## a-InGaO (In:Ga = 2:1), O atom (bonded to 3 In; 3.08 Å from the defect) at interstitial H (charge -1; as H on metal; nearest metals Ga at 1.7 Å, In at 1.9 Å, Ga at 3.0 Å, In at 3.2 Å and In at 3.4 Å)
r2SCAN meta-GGA results
remark: such values missed their lab check; a learned potential made the glass; the structure isn't a minimum in HSE06; usually not the lowest form at this charge
¹⁷O C_Q: 5.43 MHz
EFG tensor asymmetry: 0.40

## a-GaZnO (Ga:Zn = 1:2), O atom (bonded to 1 Ga and 2 Zn; 2.35 Å from the defect) at interstitial H (charge +1; as a hydroxyl; nearest metals Ga at 2.5 Å, Zn at 2.6 Å, Zn at 2.7 Å, Ga at 2.8 Å and Zn at 3.0 Å)
LAK on r2SCAN geometries results
remark: such values missed their lab check; a learned potential made the glass; includes a lasting rearrangement of the glass; the sign means little, as η is near 1
¹⁷O C_Q: -3.64 MHz

## a-InZnO (In:Zn = 1:3), O atom (bonded to 2 In and 2 Zn; 3.13 Å from the defect) at an O vacancy (charge +2; the missing O was bonded to 2 In and 2 Zn; nearest metals Zn at 2.3 Å, Zn at 2.4 Å, In at 2.5 Å, In at 2.6 Å and Zn at 2.9 Å)
r2SCAN meta-GGA results
remark: such values missed their lab check; a learned potential made the glass
¹⁷O C_Q: 1.85 MHz
EFG tensor asymmetry: 0.39

## amorphous Ga2O3, O atom (neighbours Ga at 1.83 Å (which has 4 O), Ga at 1.88 Å (4 O), Ga at 2.02 Å (4 O); H at 2.23 Å; 2.1 Å from the defect) at an O vacancy holding one H (charge +1; as H on metal; the missing O was bonded to 3 Ga; nearest metals Ga at 1.7 Å, Ga at 1.9 Å, Ga at 2.3 Å, Ga at 3.0 Å and Ga at 3.7 Å)
LAK on r2SCAN geometries results
remark: such values missed their lab check; a learned potential made the glass
¹⁷O C_Q: 4.78 MHz
EFG tensor asymmetry: 0.38